First-principles data

At the GGA-PBEsol level, a neutral vacancy on the Co sublattice (VCo) in FeCoNi4 (space group #25) (periodic cell with 36 atoms) shows an electronic density of states near the Fermi level (within about 0.4 eV) of 1.132 states/eV per atom, an electron spin polarization in an energy window around E_F of -54.57 %, a total spin magnetic moment of the cell of 39.25 μB and a maximum local spin moment of 2.717 μB.
According to BEEF-vdW, Cd substituting for Al in Ca3Al3Si2TaO14 (space group P321) (1 in 9) (remark: doubtful: the cell isn't fully relaxed) has a total spin magnetic moment of the cell of 0.999 μB and a maximum local spin moment of 0.157 μB.
According to GGA-PBEsol, a K-for-vanadium substitution (K_V) in B2 VRu (space group #221) (site fraction 1/16) has a substitution energy of 5.07 eV.
According to HSE, the (100) surface of Zr5Cu2Al (space group #139) (t_film = 10.7 Å) (remark: doubtful: it includes the strain energy of another functional's geometry) has an E_surf of 1.69 J m-2.